Q: What does r2SCAN+rVV10 give for VTe4Br (space group C2/c)?
A: The average Bader volume of V is 10.6 Å³, the average Bader volume of Te is 33.0 Å³ and the average Bader volume of Br is 32.8 Å³.